Calculated properties

InGaZnO<sub>4</sub> (amorphous, quench rate = 3 K/ps), Zn atom (bonded to 4 O; 3.26 Å from the defect) at interstitial H (charge -1; as a hydroxyl; nearest metals Zn at 2.5 Å, Zn at 2.6 Å, Ga at 2.7 Å, Zn at 2.8 Å and Ga at 3.2 Å) by LAK on r2SCAN geometries (remark: such values missed their lab check; a learned potential made the glass; metals trap two of the electrons, and in HSE06 such forms are almost never as stable as charge +1; includes a lasting rearrangement of the glass) -> electric quadrupole interaction constant C_Q(⁶⁷Zn) 26.9 MHz